First-principles data

* scheelite-type yttrium orthovanadate (101) (I4<sub>1</sub>/a), 4.6 Å film: HSE calculated band gap 5.12 eV; vs measured: bulk YVO4 (I41/amd): band gap = 3.8 eV
* NbWMo4 (Cmm2), (100) surface, 6.3 Å film: HSE calculated band gap 0.00 eV
* tricobalt boride (Co<sub>3</sub>B) (I-42m): HSE calculated band gap 0.00 eV; vs measured: Co3B (Pnma): band gap = 0 eV (a metal, no gap)
* AsBaCdF (100) (P4/nmm), 8.8 Å film: HSE calculated band gap 1.62 eV